| crystal | case | theory | remark | QCC C_Q for Zn-67 [MHz] | quadrupolar asymmetry parameter ηQ |
|---|---|---|---|---|---|
| a-InGaZnO4 (cooling rate 270 K/ps) | Zn atom (bonded to 4 O; 3.31 Å from the defect) at an O vacancy (charge +2; the missing O was bonded to 1 In and 2 Zn; nearest metals Zn at 1.9 Å, Zn at 2.3 Å, In at 2.4 Å, Zn at 3.3 Å and In at 3.3 Å) | DFT-r2SCAN | such values missed their lab check; a learned potential made the glass | 12.7 | 0.08 |